- hexagonal ordered Nb3Mn3ZnGe0.5Si1.5 (P-6): r²SCAN largest atomic moment 3.35 μB, magnetisation 0.72 T, size of the spin polarisation at Fermi level 21 %, lead of parallel spins over the best other order 35 meV per magnetic atom